Simulation summary

| Crystal | Symmetry | System | Theory | Remark | Result |
|---|---|---|---|---|---|
| monoclinic Zr3SOSe3Te | Cm | - | r²SCAN+D3(BJ) | - | mean distance from S to its 3 nearest neighbours 2.587 Å; mean distance from O to its 3 nearest neighbours 2.131 Å |
| tetragonal Mn-Rh-Au-Ga compound MnRh4AuGa2 | P4/mmm | neutral vacancy on the Mn sublattice (V_Mn), simulation box of 32 atoms | r2SCAN | - | density of states within about 0.4 eV of the Fermi level 0.865 states/eV per atom; spin polarisation near the Fermi level 15.00 %; net spin moment of the cell 9.815 μB; largest spin moment on one atom 3.410 μB |
| tetragonal Sc-In-Al compound Sc5InAl2 | I4/mcm | Lu-on-Sc substitution (Lu_Sc) (6-fold site), 1 of 20 replaced | r²SCAN+SOC | - | density of states within about 0.4 eV of the Fermi level 0.925 states/eV per atom |
| monoclinic ordered Zr0.8Ti0.2O | C2/m | - | r2SCAN | - | density 6.239 g/cm³; mean distance to the nearest neighbour 2.171 Å; lattice constant a 9.898 Å; lattice constant b 4.427 Å; lattice constant c 6.261 Å; β of the conventional cell 107.0 ° |
| orthorhombic RbCuMnTeS | C2221 | - | PET-OMat-S (machine-learned potential) | not the ground state | bulk modulus 26 GPa |
| monoclinic ScIrO4 (scandium iridium oxide) | P21/c | - | PBEsol | - | elastic Debye temperature 453.2 K |
| monoclinic Zn5S2SeTe2 | Cm | (0 1 0) slab, film thickness 4.0 Å | HSE06 | - | mean distance to the nearest neighbour 2.345 Å; distance between the film's outermost nuclei 2.944 Å; shortest distance between two atoms 2.258 Å |
| monoclinic MgZrTa2O8 (magnesium zirconium tantalum oxide) | P2 | neutral vacancy on the O sublattice (V_O) (site 1 of 4), simulation box of 24 atoms | r2SCAN | - | mean outward shift of the defect site's first shell of neighbours -0.039 Å; largest shift of a host atom 0.119 Å |